MnSiO3 (C2/c): calculated and measured properties

Bulk modulus. In the lab it is 88 GPa (clinopyroxene HP-C2/c, high-pressure phase). Calculations give 93 GPa with r2SCAN+U, 83 GPa with r2SCAN+U+rVV10 and 94 GPa with DFT (r2SCAN).